{"compound": "orthorhombic Ca2Pt2Al", "space_group": "Immm, orthorhombic", "method": "PET-OMat-S (machine-learned potential)", "bulk modulus [GPa]": 78}
{"compound": "rhombohedral Rh3Te2", "space_group": "R32, rhombohedral", "method": "HSE06 hybrid DFT", "computed band gap [eV]": 0.00}
{"compound": "orthorhombic CaSnO2", "space_group": "Pmmn, orthorhombic", "method": "rev-vdW-DF2", "remark": "doubtful", "hole effective mass (harmonic mean over directions) [mₑ]": 0.884}
{"compound": "monoclinic Fe2Pt", "space_group": "C2/m, monoclinic", "method": "DFT (PBEsol)", "remark": "doubtful: the cells may differ in a second way, such as a distortion that only some of them made, so their differences needn't come from the stated change", "mean density of states in a window of roughly ±0.2 eV centred on EF [states/eV per atom]": 0.839, "spin polarization near the Fermi level [%]": -44.17}
{"compound": "cubic SiN2", "space_group": "Pa-3, cubic", "system": "uniaxial [001] strain of -2.4%", "method": "GFN1-xTB (tight binding)", "volume [A^3/atom]": 7.6}
{"compound": "cubic Ir3Cd7", "space_group": "Im-3m, cubic", "method": "SevenNet-l3i5 (machine-learned potential)", "longitudinal acoustic velocity (polycrystalline average) [km/s]": 3.194, "polycrystalline shear wave velocity [km/s]": 1.394, "ΘD (elastic) [K]": 168.9}
{"compound": "rhombohedral MnAlBSnO6", "space_group": "R3, rhombohedral", "system": "with the lattice vectors of HgAlBSnO6", "method": "r2SCAN meta-GGA", "remark": "doubtful: a control may not isolate what it is meant to, or may not be quite as described", "average electron effective mass [mₑ]": 0.40}
{"compound": "tetragonal SrMnP", "space_group": "P4/nmm, tetragonal", "method": "MACE-MPA-0 (machine-learned potential)", "volume [A^3/atom]": 22.3}